Y2As in P4/nmm; r²SCAN; stiffness matrix element C33: 178.6 GPa; stiffness matrix element C44: 47.52 GPa; ν_VRH: 0.222; speed of sound (longitudinal, polycrystalline): 4.963 km/s; polycrystalline transverse sound velocity: 2.968 km/s; elastic Debye temperature θD: 335.5 K
tetragonal Pt2Ti5Ta in P-4m2; r²SCAN; stiffness matrix element C33: 328.2 GPa; stiffness matrix element C44: 67.53 GPa; ν_VRH: 0.309; speed of sound (longitudinal, polycrystalline): 5.237 km/s; polycrystalline transverse sound velocity: 2.751 km/s; elastic Debye temperature θD: 363.2 K
trigonal GaInAg2S4 in P-3m1; GGA-PBEsol; stiffness matrix element C33: 241.4 GPa; stiffness matrix element C44: 1.55 GPa; ν_VRH: 0.406
hexagonal RuGe in P6/mmm; GGA-PBEsol; stiffness matrix element C33: 311.3 GPa; stiffness matrix element C44: 86.65 GPa; ν_VRH: 0.412
trigonal NiMnSe2O8 in P-3m1; HSE12s (remark: not the ground state); stiffness matrix element C33: 111.7 GPa; stiffness matrix element C44: 23.64 GPa; largest local spin magnetic moment μ_spin: 4.624 μ_B; ν_VRH: 0.334; speed of sound (longitudinal, polycrystalline): 5.723 km/s; polycrystalline transverse sound velocity: 2.860 km/s
hexagonal PdSrP in P6_3/mmc; r²SCAN; stiffness matrix element C33: 111.1 GPa; stiffness matrix element C44: 33.39 GPa; ν_VRH: 0.303; speed of sound (longitudinal, polycrystalline): 4.800 km/s; polycrystalline transverse sound velocity: 2.550 km/s; elastic Debye temperature θD: 302.3 K
tetragonal Cu3AgPd2 in I4/mmm; GGA-PBEsol; stiffness matrix element C33: 187.4 GPa; stiffness matrix element C44: 106.3 GPa; ν_VRH: 0.377; speed of sound (longitudinal, polycrystalline): 4.639 km/s; polycrystalline transverse sound velocity: 2.060 km/s; elastic Debye temperature θD: 292.2 K
tetragonal TiCu2Ag2S4 in I-42m; r²SCAN; stiffness matrix element C33: 92.94 GPa; stiffness matrix element C44: 15.77 GPa; ν_VRH: 0.345; speed of sound (longitudinal, polycrystalline): 4.413 km/s; polycrystalline transverse sound velocity: 2.147 km/s; elastic Debye temperature θD: 265.4 K
tetragonal CuRh8 in I4/mmm; GGA-PBEsol; stiffness matrix element C33: 415.7 GPa; stiffness matrix element C44: 167.4 GPa; ν_VRH: 0.288; speed of sound (longitudinal, polycrystalline): 6.109 km/s; polycrystalline transverse sound velocity: 3.335 km/s; elastic Debye temperature θD: 466.8 K
tetragonal AuMgBa6 in I4/mmm; GGA-PBEsol; stiffness matrix element C33: 21.47 GPa; stiffness matrix element C44: 9.29 GPa; ν_VRH: 0.237; speed of sound (longitudinal, polycrystalline): 2.304 km/s; polycrystalline transverse sound velocity: 1.353 km/s; elastic Debye temperature θD: 124.9 K
tetragonal PtNiRu2Si2 in P4/mmm; HSE; stiffness matrix element C33: 386.1 GPa; stiffness matrix element C44: 99.05 GPa; ν_VRH: 0.319; speed of sound (longitudinal, polycrystalline): 5.754 km/s; polycrystalline transverse sound velocity: 2.966 km/s; elastic Debye temperature θD: 424.8 K
RbBiSTe in R3m; LDA; stiffness matrix element C33: 61.17 GPa; stiffness matrix element C44: 26.67 GPa; ν_VRH: 0.275; speed of sound (longitudinal, polycrystalline): 3.364 km/s; polycrystalline transverse sound velocity: 1.873 km/s; elastic Debye temperature θD: 196.1 K
tetragonal Al4Ru5Nb in P4/mmm; r²SCAN; stiffness matrix element C33: 379.6 GPa; stiffness matrix element C44: 115.4 GPa; ν_VRH: 0.277; speed of sound (longitudinal, polycrystalline): 6.699 km/s; polycrystalline transverse sound velocity: 3.723 km/s; elastic Debye temperature θD: 514.0 K
tetragonal V2Hf3C3N2 in I4/mmm; r²SCAN; stiffness matrix element C33: 474.1 GPa; stiffness matrix element C44: 154.9 GPa; ν_VRH: 0.217; speed of sound (longitudinal, polycrystalline): 6.865 km/s; polycrystalline transverse sound velocity: 4.126 km/s; elastic Debye temperature θD: 612.2 K
rhombohedral BiLuMg2O6 in R3; r²SCAN; stiffness matrix element C33: 209.6 GPa; stiffness matrix element C44: 85.06 GPa; ν_VRH: 0.261; speed of sound (longitudinal, polycrystalline): 5.821 km/s; polycrystalline transverse sound velocity: 3.313 km/s; elastic Debye temperature θD: 478.6 K
trigonal Al6AsN5 in P31m; r²SCAN; stiffness matrix element C33: 343.1 GPa; stiffness matrix element C44: 94.93 GPa; ν_VRH: 0.250; speed of sound (longitudinal, polycrystalline): 9.372 km/s; polycrystalline transverse sound velocity: 5.412 km/s; elastic Debye temperature θD: 783.4 K
tetragonal WV4 in I4/m; GGA-PBEsol; stiffness matrix element C33: 345.8 GPa; stiffness matrix element C44: 38.53 GPa; ν_VRH: 0.384; speed of sound (longitudinal, polycrystalline): 5.540 km/s; polycrystalline transverse sound velocity: 2.408 km/s; elastic Debye temperature θD: 340.1 K
Ta4C3P in R-3m, on the lattice of Zr4C3P; r²SCAN; stiffness matrix element C33: 280.3 GPa; stiffness matrix element C44: 60.34 GPa; ν_VRH: 0.259; speed of sound (longitudinal, polycrystalline): 4.535 km/s; polycrystalline transverse sound velocity: 2.586 km/s; elastic Debye temperature θD: 352.0 K
tetragonal AlGa2InAs4 in I-4; HSE; stiffness matrix element C33: 109.3 GPa; stiffness matrix element C44: 53.33 GPa; ν_VRH: 0.267; empirical Vickers hardness estimate: 6.289 GPa; speed of sound (longitudinal, polycrystalline): 5.111 km/s; polycrystalline transverse sound velocity: 2.883 km/s
tetragonal Ta3Si in I-4; GGA-PBEsol; stiffness matrix element C33: 379.5 GPa; stiffness matrix element C44: 85.99 GPa; ν_VRH: 0.321; speed of sound (longitudinal, polycrystalline): 4.867 km/s; polycrystalline transverse sound velocity: 2.501 km/s; elastic Debye temperature θD: 327.1 K
CsBe4As3 in P4/mmm; LDA; stiffness matrix element C33: 83.48 GPa; stiffness matrix element C44: 39.01 GPa; ν_VRH: 0.207; speed of sound (longitudinal, polycrystalline): 4.814 km/s; polycrystalline transverse sound velocity: 2.927 km/s; elastic Debye temperature θD: 369.2 K
rhombohedral Bi2Sr3Se4Te2 in R-3m, in the Sr3Bi2S4Te2 lattice; r2SCAN+D3(BJ); stiffness matrix element C33: 79.33 GPa; stiffness matrix element C44: 44.06 GPa; ν_VRH: 0.274
Pb2Ge3C in P3m1; GGA-PBEsol; stiffness matrix element C33: 102.3 GPa; stiffness matrix element C44: 20.58 GPa; ν_VRH: 0.305; speed of sound (longitudinal, polycrystalline): 3.467 km/s; polycrystalline transverse sound velocity: 1.836 km/s; elastic Debye temperature θD: 211.4 K
Ru5Au in P4/mmm, on the lattice of Pt5Au; HSE; stiffness matrix element C33: 181.6 GPa; stiffness matrix element C44: 59.07 GPa; ν_VRH: 0.247; speed of sound (longitudinal, polycrystalline): 4.352 km/s; polycrystalline transverse sound velocity: 2.522 km/s; elastic Debye temperature θD: 333.9 K
tetragonal ZnLi2SiS4 in I-4; GGA-PBEsol; stiffness matrix element C33: 62.49 GPa; stiffness matrix element C44: 32.75 GPa; ν_VRH: 0.308; speed of sound (longitudinal, polycrystalline): 5.444 km/s; polycrystalline transverse sound velocity: 2.866 km/s; elastic Debye temperature θD: 357.2 K
rhombohedral AuSr2P in R3m; GGA-PBEsol; stiffness matrix element C33: 52.44 GPa; stiffness matrix element C44: 17.80 GPa; ν_VRH: 0.291; speed of sound (longitudinal, polycrystalline): 3.213 km/s; polycrystalline transverse sound velocity: 1.745 km/s; elastic Debye temperature θD: 185.6 K
Sr2SeI2 in R-3m; rVV10; stiffness matrix element C33: 30.18 GPa; stiffness matrix element C44: 9.75 GPa; ν_VRH: 0.274
rhombohedral NiSrBr6 in R-3; r²SCAN; stiffness matrix element C33: 42.98 GPa; stiffness matrix element C44: 10.44 GPa; ν_VRH: 0.376; speed of sound (longitudinal, polycrystalline): 2.864 km/s; polycrystalline transverse sound velocity: 1.277 km/s; elastic Debye temperature θD: 139.4 K
TlPb2F5 in I4/mmm; rev-vdW-DF2; stiffness matrix element C33: 32.40 GPa; stiffness matrix element C44: 6.39 GPa; ν_VRH: 0.305
hexagonal Ag3Co2Sc3 in P-62m; GGA-PBEsol; stiffness matrix element C33: 118.7 GPa; stiffness matrix element C44: 41.90 GPa; ν_VRH: 0.341; speed of sound (longitudinal, polycrystalline): 4.698 km/s; polycrystalline transverse sound velocity: 2.310 km/s; elastic Debye temperature θD: 303.0 K
hexagonal Zn4La3Si2 in P-62m, in the Sc3Zn4Si2 lattice; HSE; stiffness matrix element C33: 295.2 GPa; stiffness matrix element C44: 127.0 GPa; ν_VRH: 0.329; speed of sound (longitudinal, polycrystalline): 5.775 km/s; polycrystalline transverse sound velocity: 2.918 km/s; elastic Debye temperature θD: 381.1 K
tetragonal CuKCs4O2Te in P4/mmm; r²SCAN; stiffness matrix element C33: 40.25 GPa; stiffness matrix element C44: 4.91 GPa; ν_VRH: 0.338; speed of sound (longitudinal, polycrystalline): 2.724 km/s; polycrystalline transverse sound velocity: 1.349 km/s; elastic Debye temperature θD: 136.2 K